| Crystal | System | Theory | Remark | Result |
|---|---|---|---|---|
| amorphous HfO2 with 6.7 OH per nm² | tetrakis(dimethylamido)hafnium adsorbed on a full inhibitor layer of (3-aminopropyl)triethoxysilane (bound by APTES + H* → SiC7H18NO2* + C2H6O; 1.7 per nm²), 1.19 nm² cell | transition-state theory on r2SCAN+rVV10 | not checked against measurements; one patch of a glass that a learned potential made; with estimated vibrations | Arrhenius activation energy of molecular desorption (250 °C) 0.81 eV; log10 of the prefactor of molecular desorption in s⁻¹ (250 °C) 19.1; log10 of the rate constant of molecular desorption in s⁻¹ (150 °C) 9.4; log10 of the rate constant of molecular desorption in s⁻¹ (250 °C) 11.3; log10 of the rate constant of molecular desorption in s⁻¹ (350 °C) 12.5 |
| clean (100)-oriented TiN surface | dicarbonyl(cyclopentadienyl)(ethyl)ruthenium adsorbed on a full inhibitor layer of bis(dimethylamino)dimethylsilane (bound by SiMe2(NMe2)2 → SiC4H12N* + C2H6N*; 1.1 per nm²), supercell area of 1.78 nm² | transition-state theory on optB88-vdW//r2SCAN+rVV10 | not checked against measurements; its electronic state is in doubt; with estimated vibrations | Arrhenius activation energy of molecular desorption (250 °C) 0.98 eV; log10 of the rate constant of molecular desorption in s⁻¹ (150 °C) 7.3; log10 of the rate constant of molecular desorption in s⁻¹ (250 °C) 9.6; log10 of the rate constant of molecular desorption in s⁻¹ (350 °C) 11.1 |